Calculations on a shorted FeCAP made of (001)-oriented Pca21 Hf₀.₅Zr₀.₅O₂ and Mo(110) electrodes (8 cation planes thick, ordered alloy, bcc Mo strained to fit the film, single domain, polarization counted from cubic fluorite, with Sn in place of all the outermost cations at its top interface, polarized away from the top interface) with r²SCAN+rVV10 (remark: not checked against measurements) yield a bulk ⟨Δz⟩ (mean out-of-plane polar cation–anion offset) of 0.29 Å.